{"compound": "Ni3Ge4", "space_group": "C2/m", "system": "(001) surface, 14.0 Å film", "method": "PET-OMat-S (machine-learned potential)", "surface energy [J/m²]": 1.1}
{"compound": "NbW₄Mo", "space_group": "Amm2, #38", "system": "(010) surface, 7.9-Å-thick slab", "method": "DFT (PBEsol)", "surface energy [J/m²]": 4.0}
{"compound": "TaRu₃Al₂", "space_group": "P4/mmm, #123", "system": "(110) surface, 4.3-Å-thick slab", "method": "hybrid DFT (HSE06)", "remark": "doubtful: it includes the strain energy of another functional's geometry", "surface energy [J/m²]": 2.8}
{"compound": "Sr₂ScZrO₆", "space_group": "P2₁/c, #14", "system": "(010) surface, 5.8-Å-thick slab", "method": "HISS", "remark": "doubtful: it includes the strain energy of another functional's geometry", "surface energy [J/m²]": 1.1}
{"compound": "TiTa₂Mo₆", "space_group": "P3̄1m, #162", "system": "(112̄0) surface, 7.7-Å-thick slab", "method": "EAM (force field)", "surface energy [J/m²]": 2.4}
{"compound": "FePd₄", "space_group": "I4/m, #87", "system": "(110) surface, 12.9-Å-thick slab", "method": "DFT (PBEsol)", "surface energy [J/m²]": 2.1}
{"compound": "LuAu₄", "space_group": "I4/m, #87", "system": "(110) surface, 14.1-Å-thick slab", "method": "DFT (LDA)", "remark": "doubtful: it includes the strain energy of another functional's geometry", "surface energy [J/m²]": 1.6}
{"compound": "3R-ScCuO₂", "system": "(112̄0) surface, 4.8-Å-thick slab", "method": "hybrid DFT (HSE06)", "surface energy [J/m²]": 1.2}
{"compound": "NbNi₂", "space_group": "P6₃/mmc, #194", "system": "(101̄0) surface, 8.2-Å-thick slab", "method": "DFT (r2SCAN)", "surface energy [J/m²]": 2.5}
{"compound": "Ag₂CuAl₂", "space_group": "R3̄m, #166", "system": "(101̄1) surface, 7.4-Å-thick slab", "method": "DFT (PBEsol)", "remark": "doubtful: the reference from which the result counts may be unsound", "surface energy [J/m²]": 1.1}
{"compound": "MgZrN2", "space_group": "Pnma", "system": "(100) surface, 9.6 Å film", "method": "PET-OMat-S (machine-learned potential)", "surface energy [J/m²]": 1.3}
{"compound": "CeRh₂Ge₂", "space_group": "I4/mmm, #139", "system": "(100) surface, 8.2-Å-thick slab", "method": "SevenNet-0 (machine-learned potential)", "surface energy [J/m²]": 1.1}
{"compound": "Ca2Sn2AsP", "space_group": "P4mm", "system": "(110) surface, 11.8 Å film", "method": "DFT (r2SCAN)", "surface energy [J/m²]": 0.5}
{"compound": "Fe₂Ni", "space_group": "Pnma, #62", "system": "(100) surface, 10.0-Å-thick slab", "method": "PET-OMat-S (machine-learned potential)", "surface energy [J/m²]": 2.4}
{"compound": "Heusler TiFe₂Ga", "system": "(110) surface, 6.1-Å-thick slab", "method": "DFT (PBEsol)", "remark": "doubtful", "surface energy [J/m²]": 2.5}
{"compound": "BeZn₃Te₄", "space_group": "I4̄2m, #121", "system": "(100) surface, 6.0-Å-thick slab", "method": "r²SCAN+D3(BJ)", "surface energy [J/m²]": 1.0}